Computed values

compound, space group, theory, remark, energy of mixing from Ti2CoIn and Ti2FeIn in the C2/m structure [meV/atom]
Ti₈FeCo₃In₄, P1, HSE06, doubtful: it includes the strain energy of another functional's geometry, 9.160